Calculated properties

We ran the study of a defect (r2SCAN+rVV10, against HSE06's band edges) on a boron atom occupying a silicon lattice site (B_Si) in CsRbSiTe3 (C2/m) and found that its dopant formation energy ΔEf at EF = E_VBM + Eg/2 is 1.72 eV. When a sodium atom occupying a strontium lattice site (Na_Sr) in Sr2Bi2O2S3 (C2/m) is calculated with the study of a defect (r2SCAN, against HSE06's band edges), the dopant formation energy ΔEf at EF = E_VBM + Eg/2 is 0.70 eV. We ran the study of a defect (r2SCAN, against HSE06's band edges) on Ge on As's site in Cs3Ta2As4O12Cl (R-3m) and found that its dopant formation energy ΔEf at EF = E_VBM + Eg/2 is 1.27 eV. We ran the study of a defect (r2SCAN, against HSE06's band edges) on a sodium atom occupying a calcium lattice site (Na_Ca) in Ba4Ca8H21F3 (P-62m) and found that its dopant formation energy ΔEf at EF = E_VBM + Eg/2 is 0.97 eV. We ran the study of a defect (r2SCAN, against HSE06's band edges, with one trapped carrier's self-interaction removed) on a zinc atom occupying a gallium lattice site (Zn_Ga) in RbGaO2 (I-42d) and found that its dopant formation energy ΔEf at EF = E_VBM + Eg/2 is 0.43 eV. When a beryllium atom occupying an aluminum lattice site (Be_Al) in Sr10Ca2Ga4Al10O32Te (I-4) is calculated with the study of a defect (r2SCAN, against HSE06's band edges, with one trapped carrier's self-interaction removed), the dopant formation energy ΔEf at EF = E_VBM + Eg/2 is 0.08 eV. When a boron atom occupying a silicon lattice site (B_Si) in silicon disulfide (SiS2) (Pn-3m) is calculated with the study of a defect (r2SCAN, against HSE06's band edges), the dopant formation energy ΔEf at EF = E_VBM + Eg/2 is 0.93 eV. We ran the study of a defect (r2SCAN+rVV10, against HSE06's band edges) on Be on Al's site in Ag2Al2Te3S (C2) and found that its dopant formation energy ΔEf at EF = E_VBM + Eg/2 is 0.45 eV. We ran the study of a defect (r2SCAN, against HSE06's band edges) on a boron atom occupying a silicon lattice site (B_Si) in CdSiN2 (Pna21) and found that its dopant formation energy ΔEf at EF = E_VBM + Eg/2 is 2.80 eV. When a lithium atom occupying a zinc lattice site (Li_Zn) in Cs2Zn3S4 (Ibam) is calculated with the study of a defect (r2SCAN, against HSE06's band edges, with one trapped carrier's self-interaction removed), the dopant formation energy ΔEf at EF = E_VBM + Eg/2 is -0.26 eV.